1. MnS (space group #166), Mn-site Fe, 1-in-14 replacement: PBE net spin moment of the cell 1 μB, largest spin moment on one atom 4.034 μB